r²SCAN+rVV10 predicts that tetragonal HfTa2Fe in P4/mmm has a density of states within about 0.2 eV of the Fermi energy of 0.755 states/eV per atom, a mean Fermi velocity ⟨vF⟩ of 4.266 10⁵ m/s, a degree of spin polarisation around EF of -2.44 % and a highest spin magnetic moment among all atomic sites of 1.435 μB.
WC predicts that orthorhombic SrZrNi2Ga2 in Imm2 (pressure: 0.5 GPa) has a density of states within about 0.2 eV of the Fermi energy of 0.739 states/eV per atom.
PBEsol predicts that Ni3Cu3Sn2 in Pm (-3% biaxial strain in the (001) plane) has a density of states within about 0.2 eV of the Fermi energy of 0.494 states/eV per atom.
PBEsol gives tetragonal Pb4Sb2O in I4/mmm (remark: doubtful) a density of states within about 0.2 eV of the Fermi energy of 0.117 states/eV per atom.